{"formula": "B1 F5 Li2", "sg": "P4222, No. 93", "xc": "DFT-PBE", "shear modulus of elasticity [GPa]": 5.5, "elastic modulus [GPa]": 15}
{"formula": "Al1 Cu1 Ti1", "sg": "Imma, No. 74", "xc": "DFT-r2SCAN", "shear modulus of elasticity [GPa]": 92, "elastic modulus [GPa]": 225}
{"formula": "KRh2Sb2", "sg": "I4/mmm", "xc": "DFT-r2SCAN", "shear modulus of elasticity [GPa]": 23, "elastic modulus [GPa]": 59}
{"formula": "Ag1 Hg1 Se1 Te1 Tl1", "sg": "Pnma, No. 62", "case": "spin-unpolarized", "xc": "r2SCAN+rVV10", "shear modulus of elasticity [GPa]": 12.9, "elastic modulus [GPa]": 34.9}
{"formula": "Br1 Cs1 I2 Sn1", "sg": "Pnma, No. 62", "xc": "r2SCAN+rVV10", "shear modulus of elasticity [GPa]": 8, "elastic modulus [GPa]": 20}
{"formula": "Ir3 Mn1 Si2", "sg": "P21/m, No. 11", "xc": "DFT-r2SCAN", "shear modulus of elasticity [GPa]": 64, "elastic modulus [GPa]": 172}
{"formula": "Al1 Np1 Ru2", "sg": "Fm-3m, No. 225", "xc": "DFT-r2SCAN", "shear modulus of elasticity [GPa]": 61.3, "elastic modulus [GPa]": 166}
{"formula": "Sm3 Zn11", "sg": "Immm, No. 71", "xc": "DFT-PBE", "shear modulus of elasticity [GPa]": 35.9, "elastic modulus [GPa]": 92}
{"formula": "HfVCo2", "sg": "Fm-3m", "xc": "DFT-r2SCAN", "shear modulus of elasticity [GPa]": 79, "elastic modulus [GPa]": 207}
{"formula": "Bi2 In1 K2 Na1", "sg": "P-4m2, No. 115", "xc": "r2SCAN+rVV10", "shear modulus of elasticity [GPa]": 12, "elastic modulus [GPa]": 30}
{"formula": "Al4 O11 V2", "sg": "P321, No. 150", "xc": "r2SCAN+rVV10", "shear modulus of elasticity [GPa]": 55, "elastic modulus [GPa]": 133}
{"formula": "Ba1 Be3 O4", "sg": "P-62c, No. 190", "xc": "DFT-r2SCAN", "shear modulus of elasticity [GPa]": 82, "elastic modulus [GPa]": 207}